Simulation summary

PBEsol on rescaled r2SCAN geometries predicts that the C-S pair (interstitial C and S on Cu's site) in Cu [Fm-3m] (108-site supercell, 4.03 Å apart, sharing 1 host neighbour, C beside 6 Cu) (remark: not checked against measurements; may not be converged with the k-mesh) has a binding energy of the complex (positive if association is favoured) of -0.017 eV.